Compound	System	Functional	Remark	Binding energy Eb of the chlorine 2p3/2 level with respect to the vacuum level of the surface without adsorbates (calibrated to one measured line) [eV]
amorphous InGaZnO4 with 6.9 OH groups/nm²	Cl atom (in Cl2Hf; bonded to Hf; one of 2 alike) of the adsorbed product of the step O-H* + O-HfCl3* → (O)2HfCl2* + HCl (earlier: HfCl4 binds at O-H and loses Cl as HCl), coverage = 0.86/nm2	HSE06 ΔSCF on r2SCAN+rVV10 geometries	its lab check passed, but had no case like this; one small patch, and a learned potential made the glass; the surface is metastable, as it has a lower form; the product may have lower forms	203.61